[HSE06] Ge4S2SeTe (R3m), (11-20)-oriented surface, 7.8 Å slab: EA = 3.74 eV
[LDA] Sr3SSe2 (P-3m1), (11-20)-oriented surface, 4.3 Å slab: EA = 1.63 eV
[r2SCAN] SrNi2ZnF8 (Cmmm), (1 0 0)-oriented surface, 10.2 Å slab: EA = 5.43 eV
[PBEsol] Co2Ge3O8 (C2/m), (1 1 0)-oriented surface, 14.7 Å slab: EA = 5.44 eV